When P in a void of the film (site 1, with 4 Ti, 2 Ge and 1 Si as neighbours) at a contact of amorphous Ti0.62(Si,Ge)0.38 on Si0.5Ge0.5, sample 4 is calculated with HSE06 + spin-orbit coupling, the segregation energy E_seg from the bulk is -1.37 eV and the shift in the Schottky barrier for electrons is 0.041 eV. We ran r2SCAN (VASP, on a learned potential's structure, cutoff ev: 450, mesh ang: 32, semicore: True) on the Ru (10-12) GB + 2 O (interstitial, sites 1 and 2) and found that its segregation energy per defect is -1.67 eV and its grain boundary energy (GBE) is -2.10 J/m2. We ran r²SCAN on substitutional C on Si site 3 of plane 3, with 4 Si nearest neighbors, in sample 7 of an amorphous Ti0.50Si0.50 contact to Si and found that its ΔV (doped − undoped) is -13.0 Å³, its residual ΔE after dopant removal is 0.016 eV and its abs(ΔV) remaining after removal of the dopant is 2.2 Å³. When a Σ19(331) grain boundary in Cu is calculated with r2SCAN (VASP, on a learned potential's structure, cutoff ev: 450, mesh ang: 45), the grain boundary energy (GBE) is 0.92 J/m2. We ran ωB97M-V (Psi4) on the insertion of SiH2 into H3C-SnH3 and found that its insertion activation energy ΔE‡ is 17.27 kJ mol⁻¹. We ran HSE06 (CP2K, on relaxed structures, arrangements: 3) on the S diffusion jump along Si³⁺-O-Si³⁺ bridge 13 in SiO2/Si(110) interface model D (∠Si-O-Si = 137°) and found that its formation energy referenced to the atom in crystalline Si is 1.13 eV. We ran r2SCAN (VASP) on O/Rh(111) (100 L O2 at 600 K) and found that its adsorption energy E_ads of the final O adatoms is -1.55 eV and its integral adsorption energy per O atom is -1.83 eV. We ran r2SCAN (VASP, relaxed, k points: 4) on the B-on-Si substitution with 7 Ti and 1 Si neighbours in the film of the a-Ti0.50Si0.50-on-Si contact (site 8, sample 1) and found that its segregation energy E_seg from the bulk is -0.66 eV, its shift in the Schottky barrier for electrons is 0.044 eV and its ΔV (doped − undoped) is -6.51 Å³.